Calculated properties

| Formula | Space group | Functional | Remark | Enthalpy of mixing ΔH_mix from the P6/mmm end members WO₃ and WS₃ [meV/atom] |
|---|---|---|---|---|
| W₃S₇O₂ | No. 65 | DFT-r2SCAN | doubtful: the cell and its end members may not have kept one structure | 224.6 |
| WSO₂ | No. 65 | DFT-r2SCAN | doubtful: the cell and its end members may not have kept one structure | 248.4 |